Calculated properties

Within r2SCAN, trigonal B3GaN4 (space group #156) is found to have a cell volume per atom of 7.2 Å3/atom. orthorhombic ordered PbSnSeTe0.5S0.5 (space group #25) was studied in vdW-DF2, where its cell volume per atom equals 33.7 Å3/atom.